## reaction RuOF4(g) + 4/3 BH3(g) → Ru(s) + 4/3 BF3(g) + H2(g) + H2O(g)
ωB97M(2) with measured sublimation enthalpies results
remark: the same calculation in ωB97M-V missed its lab check
reaction enthalpy at 298 K: -11.31 eV